Computed values

Task: estimate the r2SCAN meta-GGA result for ErNbO4 in I-4m2, tetragonal (remark: doubtful: the average over energy may be far from the value at the Fermi level itself, and can even change the other way).
Answer: density of electronic states g(E) within roughly 0.2 eV on either side of the Fermi level 0.922 states/eV per atom

Task: estimate the r2SCAN+rVV10 result for Hg4SSe2Te in Cm, monoclinic (using the Pb4SSe2Te cell parameters).
Answer: density of electronic states g(E) within roughly 0.2 eV on either side of the Fermi level 0.149 states/eV per atom

Q: What does SCAN give for HfSi in P6_3/mmc, hexagonal (remark: doubtful)?
A: The density of electronic states g(E) within roughly 0.2 eV on either side of the Fermi level is 0.257 states/eV per atom and the average Fermi velocity is 5.262 10⁵ m/s.

Q: What does DFT-LDA give for WReS2Te2 in P-6m2, hexagonal?
A: The density of electronic states g(E) within roughly 0.2 eV on either side of the Fermi level is 0.319 states/eV per atom.

Q: What does GGA-PBE give for α-TiPd?
A: The density of electronic states g(E) within roughly 0.2 eV on either side of the Fermi level is 1.224 states/eV per atom and the average Fermi velocity is 2.819 10⁵ m/s.

Task: estimate the DFT-LDA result for Ni2Co3Al5 in P-6m2, hexagonal.
Answer: density of electronic states g(E) within roughly 0.2 eV on either side of the Fermi level 0.946 states/eV per atom, spin polarization P close to the Fermi level -59.02 % and highest spin moment of any atom 1.728 μ_B

Task: estimate the GGA-PBE result for Eu2TeSe in R-3m (remark: doubtful).
Answer: density of electronic states g(E) within roughly 0.2 eV on either side of the Fermi level 0.630 states/eV per atom and spin polarization P close to the Fermi level 85.95 %

Q: What does GGA-PBE give for L10 PtZn in P4/mmm, tetragonal ((001) biaxial strain, ε = -1%)?
A: The density of electronic states g(E) within roughly 0.2 eV on either side of the Fermi level is 0.237 states/eV per atom, the average Fermi velocity is 10.92 10⁵ m/s, the energy relative to the unstrained structure is 1.181 meV per atom and the mean in-plane stress (negative in compression) is -1.715 GPa.

Q: What does DFT-LDA give for GaSbI in P-3m1?
A: The density of electronic states g(E) within roughly 0.2 eV on either side of the Fermi level is 0.402 states/eV per atom.

Task: estimate the r2SCAN meta-GGA result for bcc V (at p = 1.5 GPa).
Answer: density of electronic states g(E) within roughly 0.2 eV on either side of the Fermi level 1.645 states/eV per atom and average Fermi velocity 4.174 10⁵ m/s

Task: estimate the vdW-DF-cx result for rock-salt LaAs in Fm-3m, cubic (+4.5% biaxial strain parallel to (001), zero out-of-plane strain) (remark: doubtful).
Answer: density of electronic states g(E) within roughly 0.2 eV on either side of the Fermi level 0.090 states/eV per atom

Q: What does GGA-PBE give for SrFe2PbO6 in P4/mmm?
A: The density of electronic states g(E) within roughly 0.2 eV on either side of the Fermi level is 0.210 states/eV per atom, the spin polarization P close to the Fermi level is -18.50 % and the highest spin moment of any atom is 2.821 μ_B.

Task: estimate the WC result for VMoN2 in R-3m.
Answer: density of electronic states g(E) within roughly 0.2 eV on either side of the Fermi level 0.817 states/eV per atom and average Fermi velocity 3.943 10⁵ m/s

Q: What does GGA-PBEsol give for Y2Ti2O3S3 in P-4m2?
A: The density of electronic states g(E) within roughly 0.2 eV on either side of the Fermi level is 0.555 states/eV per atom, the spin polarization P close to the Fermi level is -9.78 % and the highest spin moment of any atom is 0.141 μ_B.

Task: estimate the vdW-DF-C09 result for Pb2NbSnO6 in P4/mmm, tetragonal.
Answer: density of electronic states g(E) within roughly 0.2 eV on either side of the Fermi level 0.298 states/eV per atom

Task: estimate the revTPSS result for Mn4N in Pm-3m, cubic (remark: doubtful).
Answer: density of electronic states g(E) within roughly 0.2 eV on either side of the Fermi level 0.877 states/eV per atom, spin polarization P close to the Fermi level 59.31 % and highest spin moment of any atom 3.405 μ_B
Experiment gives it an ordered moment of 3.85 μB (perovskite type, for Mn, Mn(e) site, antiparallel to Mn(f)).

Q: What does GGA-PBEsol give for Ti2CSi in R-3m, rhombohedral ((10-10) biaxial strain, ε = -0.75%)?
A: The density of electronic states g(E) within roughly 0.2 eV on either side of the Fermi level is 0.454 states/eV per atom, the average Fermi velocity is 4.177 10⁵ m/s, the energy relative to the unstrained structure is 1.506 meV per atom and the mean in-plane stress (negative in compression) is -2.692 GPa.

Task: estimate the GGA-PBEsol result for BaPd2PSb in P4mm, tetragonal ((001) biaxial strain, ε = +2%).
Answer: density of electronic states g(E) within roughly 0.2 eV on either side of the Fermi level 0.276 states/eV per atom

Task: estimate the GGA-PBE result for Rb2CrF6 in Fm-3m, cubic (remark: doubtful: the average over energy may be far from the value at the Fermi level itself, and can even change the other way).
Answer: density of electronic states g(E) within roughly 0.2 eV on either side of the Fermi level 0.836 states/eV per atom

Q: What does DFT-LDA give for RuSi in P63/mmc?
A: The density of electronic states g(E) within roughly 0.2 eV on either side of the Fermi level is 0.543 states/eV per atom and the average Fermi velocity is 2.379 10⁵ m/s.

Q: What does GGA-PBE give for hcp Hf in P6_3/mmc, hexagonal (+1.5% biaxial strain parallel to (10-10), zero out-of-plane strain)?
A: The density of electronic states g(E) within roughly 0.2 eV on either side of the Fermi level is 0.803 states/eV per atom, the average Fermi velocity is 3.898 10⁵ m/s, the energy relative to the unstrained structure is 8.312 meV per atom and the mean in-plane stress (negative in compression) is 3.605 GPa.

Task: estimate the GGA-PBE result for CrCoAs2 in Pmc2_1, orthorhombic.
Answer: density of electronic states g(E) within roughly 0.2 eV on either side of the Fermi level 0.653 states/eV per atom, spin polarization P close to the Fermi level -9.93 % and highest spin moment of any atom 1.594 μ_B

Task: estimate the GGA-PBEsol result for IrPb in R-3m.
Answer: density of electronic states g(E) within roughly 0.2 eV on either side of the Fermi level 0.775 states/eV per atom, average Fermi velocity 4.966 10⁵ m/s and ΔE (vs. P6/mmm phase) 302.2 meV per atom

Q: What does DFT-LDA give for Fe2PI in R-3m?
A: The density of electronic states g(E) within roughly 0.2 eV on either side of the Fermi level is 1.054 states/eV per atom, the average Fermi velocity is 2.035 10⁵ m/s, the spin polarization P close to the Fermi level is -23.95 % and the highest spin moment of any atom is 0.775 μ_B.